Crystal  Symmetry  System  Theory  Result
YGeTe$_3$  P$\bar{3}$1m, #162  same cell size and shape as ScGeTe$_3$  rVV10  lowest optical phonon at the zone centre (negative if imaginary) 39.11 cm⁻¹
InGaSe$_2$ (indium gallium selenide)  Pmn2$_1$, #31  -  LDA  lowest optical phonon at the zone centre (negative if imaginary) 44.98 cm⁻¹
Mg-Zn-Cd-Ga compound Mg$_4$ZnCd$_3$Ga$_4$  P$\bar{4}$3m, #215  -  r2SCAN  lowest optical phonon at the zone centre (negative if imaginary) 56.14 cm⁻¹
BaHfAs$_2$O$_8$  C2/m, #12  -  r2SCAN  lowest optical phonon at the zone centre (negative if imaginary) 26.82 cm⁻¹; mean electronic relative permittivity 3.041; long-wavelength refractive index (mean over directions) 1.744
Ti$_2$SiC  P4/mmm, #123  under uniaxial strain of +1% in the [100] direction, other dimensions fixed  LDA  lowest optical phonon at the zone centre (negative if imaginary) 45.72 cm⁻¹
rhombohedral Al$_4$C$_3$  -  +1% isotropic strain within the (10$\bar{1}$0) plane  PBEsol  lowest optical phonon at the zone centre (negative if imaginary) 166.8 cm⁻¹; mean lattice thermal conductivity at 300 K 23.00 W/(m K); lattice thermal conductivity across the c axis at 300 K 23.84 W/(m K); lattice thermal conductivity along the c axis at 300 K 21.31 W/(m K); mean lattice thermal conductivity at 300 K with a single isotope of each element 23.04 W/(m K)
Mg$_7$CdO$_8$ (magnesium cadmium oxide)  Cmmm, #65  -  PBEsol  lowest optical phonon at the zone centre (negative if imaginary) 142.7 cm⁻¹; mean lattice thermal conductivity at 300 K 11.86 W/(m K); mean lattice thermal conductivity at 300 K with a single isotope of each element 12.20 W/(m K)
Li$_2$LuBiTe$_4$ (lithium lutetium bismuth telluride)  P2/m, #10  -  r2SCAN  lowest optical phonon at the zone centre (negative if imaginary) 34.03 cm⁻¹; mean electronic relative permittivity 10.08; long-wavelength refractive index (mean over directions) 3.175
SbSeCl  P2$_1$/m, #11  same cell size and shape as AsSeCl  rVV10  lowest optical phonon at the zone centre (negative if imaginary) 51.02 cm⁻¹
Na$_2$HgSnS$_3$Te  Cm, #8  same cell size and shape as Ag$_2$HgSnS$_3$Te  PBEsol  lowest optical phonon at the zone centre (negative if imaginary) -25.14 cm⁻¹
Cd$_2$Zn$_2$Se$_3$Te  Cm, #8  -  r2SCAN  lowest optical phonon at the zone centre (negative if imaginary) 39.91 cm⁻¹
scheelite-type BaMoO$_4$  -  +1.5% isotropic strain within the (001) plane  PBEsol  lowest optical phonon at the zone centre (negative if imaginary) 77.97 cm⁻¹; mean electronic relative permittivity 3.639; long-wavelength refractive index (mean over directions) 1.908; birefringence (extraordinary less ordinary index) -0.005
Zr-Fe-Rh compound Zr$_2$FeRh  P4/mmm, #123  -  r2SCAN  lowest optical phonon at the zone centre (negative if imaginary) 101.3 cm⁻¹
In2S3  C2/m  -  rVV10  lowest optical phonon at the zone centre (negative if imaginary) -43.81 cm⁻¹
TiSi$_4$C$_5$  P3m1, #156  -  PET-MAD-S 1.6 (machine-learned potential)  lowest optical phonon at the zone centre (negative if imaginary) 117.4 cm⁻¹; mean lattice thermal conductivity at 300 K 160.5 W/(m K); lattice thermal conductivity across the c axis at 300 K 206.7 W/(m K); lattice thermal conductivity along the c axis at 300 K 68.10 W/(m K); mean lattice thermal conductivity at 300 K with a single isotope of each element 180.6 W/(m K)
Hf$_2$Ta$_3$N$_4$ (hafnium tantalum nitride)  P$\bar{3}$m1, #164  -  PBEsol  lowest optical phonon at the zone centre (negative if imaginary) 55.78 cm⁻¹
HgMg4SSe4  R3m  -  PBEsol  lowest optical phonon at the zone centre (negative if imaginary) 21.61 cm⁻¹
CuGeSbTe  R3m, #160  +2.4% [0001]/[11$\bar{2}$0] shear strain  PBEsol  lowest optical phonon at the zone centre (negative if imaginary) 38.58 cm⁻¹
In$_3$GaSbAs$_3$  Amm2, #38  -  optPBE-vdW  lowest optical phonon at the zone centre (negative if imaginary) 37.73 cm⁻¹
ScGaAl3N5  Imm2  -  PBEsol  lowest optical phonon at the zone centre (negative if imaginary) 126.8 cm⁻¹; mean electronic relative permittivity 5.426; long-wavelength refractive index (mean over directions) 2.329
W-Ir-Ru compound W$_2$IrRu  I4/mmm, #139  -  PBEsol  lowest optical phonon at the zone centre (negative if imaginary) 130.5 cm⁻¹
BeZnGe2As4  I-4  +6.75% shear strain between [100] and [001]  r2SCAN  lowest optical phonon at the zone centre (negative if imaginary) 89.10 cm⁻¹
Hf$_6$TeSe$_3$  Amm2, #38  (001) plane strained biaxially by +1.5%, remaining dimensions unchanged  r2SCAN+D3(BJ)  lowest optical phonon at the zone centre (negative if imaginary) 65.40 cm⁻¹
Nb3MoAl2C2  P3m1  -  PET-OMAD-S (machine-learned potential)  lowest optical phonon at the zone centre (negative if imaginary) 80.53 cm⁻¹